Q: What does HSE06 give for the LaRh2(10-10) surface in P6_3/mmc, hexagonal (4.6 Å film) (remark: doubtful: it includes the strain energy of another functional's geometry)?
A: The γ_surf is 1.43 J m⁻².

Task: estimate the HSE06 result for La2AsSe in I4_1/amd, tetragonal.
Answer: density of states within about 0.4 eV of the Fermi energy 0.329 states/eV per atom

Task: estimate the MACE-MPA-0 (machine-learned potential) result for a neutral As-on-Ga antisite (site 2 of 3) in In4Ga3As7 in P1 (28-atom cell, from the pure elements).
Answer: formation energy E_f 1.53 eV

Task: estimate the MS-B86bl result for Sc2NbSi2 in P4/mbm, tetragonal.
Answer: density of states within about 0.4 eV of the Fermi energy 0.783 states/eV per atom

Q: What does r2SCAN+rVV10 give for NbRh in Pmma, orthorhombic?
A: The density of states within about 0.4 eV of the Fermi energy is 0.836 states/eV per atom.

Task: estimate the HSE06 result for a neutral Nb-on-Ta antisite (next to 12 Co, 3 Ta and 1 W) in Ta2NbWCo8 in P3m1 (36-atom cell) (remark: doubtful: the cells may be in different spin or electronic states, so their differences needn't come from the stated change).
Answer: density of states within about 0.4 eV of the Fermi energy 0.473 states/eV per atom, spin polarisation near the Fermi level -0.31 %, total spin magnetic moment of the cell 55.39 μB and maximum site-projected spin moment 2.212 μB

Task: estimate the PBEsol result for Bi3InSe6 in Cmc2_1, orthorhombic.
Answer: transverse sound velocity v_t of the polycrystalline aggregate 1.515 km s⁻¹ and θ_D from the mean sound velocity 166.4 K

Task: estimate the PBEsol result for rock-salt UAs.
Answer: lattice parameter along the a axis 5.685 Å, density ρ 11.31 g/cc, average nearest-neighbor distance 2.842 Å and minimum distance between any two atoms 2.842 Å
Experiment gives it a = 5.779 Å (face-centred cubic) and a density of 10.77 g/cm³ (face-centred cubic).

Task: estimate the BEEF-vdW result for CoPt2Cu in R-3m, rhombohedral.
Answer: magnetic moment per atom 0.58 μ_B/atom

Task: estimate the r2SCAN result for a neutral missing O atom (VO) (4-fold site) in Sr2CdTeO6 in C2/m, monoclinic (30-atom cell, from the pure elements).
Answer: formation energy E_f 3.26 eV

Q: What does PBEsol give for the rock-salt NaCl(001) surface in Fm-3m, cubic (11.2 Å film)?
A: The IP is 6.72 eV.
As measured, NaCl (Fm-3m) has an ionisation energy of 8.54 eV (photoelectric threshold).

Task: estimate the rMS-RPBEl result for the Hf5Ru4Zn(101) surface in P4/mmm, tetragonal (12.6 Å film).
Answer: vacuum work function 3.62 eV

Q: What does EAM (force field) give for Fe3Co8NiPd in Cm, monoclinic?
A: The average volume per atom is 11.6 Å³/atom.

Task: estimate the PBEsol result for Mn5ZnGa4 in P4/mmm.
Answer: spin polarisation near the Fermi level -32.29 %, Hill shear modulus 77.85 GPa, polycrystalline Young's modulus (Hill) 198.2 GPa, elastic modulus C11 286.7 GPa, elastic modulus C12 59.88 GPa and elastic modulus C13 113.1 GPa

Task: estimate the PET-OMat-S+D3(BJ) (machine-learned potential) result for neutral interstitial He (He_i) in CsRbAuP in Ama2, orthorhombic (32-atom cell, from the pure elements).
Answer: formation energy E_f 0.21 eV

Task: estimate the HISS result for the (10-10) surface of Fe5Sn in P-3m1 (7.1 Å film).
Answer: magnetic moment per atom 2.45 μ_B/atom

Task: estimate the r2SCAN result for a neutral Br vacancy (site 2 of 2) in PtBr2I2 in P-1 (30-atom cell).
Answer: total spin magnetic moment of the cell 1 μB and maximum site-projected spin moment 0.364 μB

Q: What does optB88-vdW give for a substitutional Os impurity at the Ru site (OsRu) in SrRuGe3 in I4mm, tetragonal (1 in 5)?
A: The density of states within about 0.4 eV of the Fermi energy is 0.546 states/eV per atom.

Q: What does mBEEF give for a neutral missing Te atom (VTe) (site 4 of 6) in In6GaTe6Se in Cm, monoclinic (42-atom cell)?
A: The density of states within about 0.4 eV of the Fermi energy is 0.348 states/eV per atom.

Task: estimate the r2SCAN result for PtZn3 in I4/mmm.
Answer: lattice parameter along the a axis 3.740 Å, lattice constant c 7.970 Å, density ρ 11.65 g/cc, average nearest-neighbor distance 2.645 Å and minimum distance between any two atoms 2.645 Å

Task: estimate the r2SCAN result for neutral interstitial H (H_i) in Hg6SeTe5 in Pm, monoclinic (24-atom cell, from the pure elements) (remark: doubtful).
Answer: formation energy E_f 0.96 eV

Task: estimate the PBEsol result for the (101) surface of BaMn2C2 in I4/mmm (10.2 Å film).
Answer: γ_surf 1.71 J m⁻²

Task: estimate the r2SCAN result for a neutral Zn-on-Hf antisite (next to 3 Hf, 1 Sc and 12 Zn) in ScHf3Zn8 in P3m1 (36-atom cell).
Answer: average outward displacement of the defect's nearest neighbors 0.005 Å and maximum change in position of a host atom 0.137 Å

Q: What does HSE06 give for the CeTi2O6(11-20) surface in P-31m, trigonal (5.1 Å film)?
A: The calculated bandgap is 3.53 eV.
Experimentally, bulk CeTi2O6 (C2/m) has a band gap of 2.7 eV.

Q: What does r2SCAN+SOC give for a substitutional Sb impurity at the W site (Sb_W) (site 3 of 3) in V2W3C2N3 in P3m1, trigonal (1 in 12)?
A: The density of states within about 0.4 eV of the Fermi energy is 0.267 states/eV per atom.

Q: What does MACE-MPA-0 (machine-learned potential) give for In4BiSb3S8 in R-3m, rhombohedral (remark: doubtful: the cell and its end members may not have kept one structure)?
A: The ΔE_mix vs. R-3m InBiS2 and R-3m InSbS2 is 4.176 meV atom⁻¹.

Q: What does r2SCAN+D3(BJ)-ATM give for HfPd5Zn in P4/mmm, tetragonal?
A: The density of states within about 0.4 eV of the Fermi energy is 0.480 states/eV per atom.

Q: What does r2SCAN give for a neutral missing Si atom (VSi) (next to 4 Ge) in SnGeSi in I-4m2, tetragonal (30-atom cell, from the pure elements)?
A: The formation energy E_f is 2.67 eV.

Task: estimate the PBEsol result for neutral interstitial Cu (Cu_i) in ordered Sn0.5Ge0.5 in P-4m2, tetragonal (32-atom cell, Ge-rich).
Answer: formation energy E_f 1.12 eV

Task: estimate the r2SCAN result for the LiTaCoAl(110) surface in F-43m, cubic (4.2 Å film).
Answer: average nearest-neighbor distance 2.498 Å, slab thickness between the outermost nuclei 4.679 Å and minimum distance between any two atoms 2.307 Å

Q: What does PBEsol+SOC give for the TiMnPtAl(110) surface in F-43m, cubic (4.2 Å film) (remark: doubtful: it includes the strain energy of another functional's geometry)?
A: The γ_surf is 2.18 J m⁻².

Q: What does PBEsol give for a neutral Ga vacancy in GaTaO4 in Pnc2 (24-atom cell, from the pure elements) (remark: doubtful: the cell isn't fully relaxed)?
A: The formation energy E_f is 9.41 eV.